DFT results

Within AM05, orthorhombic AlGaNAs (Pmm2) is found to have a mean density of states in a window of roughly ±0.2 eV centred on E<sub>F</sub> of 0.165 states/eV per atom and a ⟨v<sub>F</sub>⟩ of 4.701 10⁵ m/s.

rock-salt TiN (Fm-3m) was studied in BLYP, where its mean density of states in a window of roughly ±0.2 eV centred on E<sub>F</sub> equals 0.461 states/eV per atom and its ⟨v<sub>F</sub>⟩ equals 6.525 10⁵ m/s.

hexagonal HfWSe<sub>2</sub>Te<sub>2</sub> (P-6m2) (constrained to the WMoSe<sub>2</sub>Te<sub>2</sub> lattice) was studied in r2SCAN+D3(BJ), where its mean density of states in a window of roughly ±0.2 eV centred on E<sub>F</sub> equals 0.624 states/eV per atom.

Within LAK, hexagonal WHfN<sub>2</sub> (P-6m2) is found to have a mean density of states in a window of roughly ±0.2 eV centred on E<sub>F</sub> of 0.299 states/eV per atom.

Within r2SCAN, rhombohedral ZrRu<sub>2</sub>CaO<sub>6</sub> (R32) is found to have a mean density of states in a window of roughly ±0.2 eV centred on E<sub>F</sub> of 0.384 states/eV per atom, a spin polarization near E<sub>F</sub> of -98.79 % and a largest on-site spin moment of 0.780 μ_B.

monoclinic MnPTe<sub>3</sub> (C2/m) was studied in rev-vdW-DF2, where its mean density of states in a window of roughly ±0.2 eV centred on E<sub>F</sub> equals 0.440 states/eV per atom and its largest on-site spin moment equals 2.456 μ_B.

Within RPBE, TaTiSi2 (Cmmm) is found to have a mean density of states in a window of roughly ±0.2 eV centred on E<sub>F</sub> of 0.500 states/eV per atom.

Within AM05, VPtSi (F-43m) is found to have a mean density of states in a window of roughly ±0.2 eV centred on E<sub>F</sub> of 0.858 states/eV per atom, a ⟨v<sub>F</sub>⟩ of 1.474 10⁵ m/s, a spin polarization near E<sub>F</sub> of 96.89 % and a largest on-site spin moment of 1.089 μ_B.